Computed values

r²SCAN run on ClScTe, 2D sheet, +2.4% uniaxial strain in its plane, at right angles to a shortest lattice vector finished: valence band maximum below the vacuum level = 7.27 eV
GGA-PBE run on AsIn4P2Sb [R3m, no. 160], +1.6% biaxial strain in the (0001) plane finished: lattice strain perpendicular to the (0001) planes = -0.879 %
PBE+U run on Mn6Na3O13 [C2/m, no. 12] finished: maximum local spin moment = 3.420 μ_B
MACE-MPA-0 (machine-learned potential) run on MoS8SnZr2 [P2/m, no. 10] (remark: doubtful: it includes the strain energy of another functional's geometry) finished: enthalpy of formation = -0.94 eV atom⁻¹
GGA-PBE run on ZrSiO4 [Imm2], +3.6% shear strain between [100] and [001] finished: E_strained − E_unstrained = 1.669 meV/atom, shear stress σ_s = 0.635 GPa
PET-OMat-S (machine-learned potential) run on CoPd3Si4 [Pm] finished: enthalpy of formation = -0.51 eV atom⁻¹
MACE-MPA-0 (machine-learned potential) run on Na2NbO6Ta [P4/m, no. 83] finished: lowest zone-centre optic mode frequency (negative when imaginary) = -130.8 cm^-1
GGA-PBE run on fluorite-type Al2Pt [Fm-3m, no. 225] finished: compression modulus = 130 GPa
DFT-LDA run on F4MgZn [Cmmm, no. 65] finished: length of lattice vector a = 6.482 Å, b-axis lattice constant = 6.512 Å, unit-cell edge length c = 3.054 Å, D_calc = 4.268 g/cm³, average nearest-neighbour interatomic distance = 1.965 Å, distance from magnesium to the closest atom in its first coordination shell = 1.950 Å
GGA-PBE run on LaNb2O8Y [I-4, no. 82], on the lattice of LaScNb2O8 finished: average nearest-neighbour interatomic distance = 1.949 Å, Y-site bond length averaged over the 8 nearest neighbours = 2.353 Å
GGA-PBEsol run on InAl2P2As [I-4m2] finished: enthalpy of formation = -0.40 eV atom⁻¹
HSE06@PBE run on Mo3S6Se2W [Cm, no. 8], at 3 GPa finished: calculated band gap E_g = 1.15 eV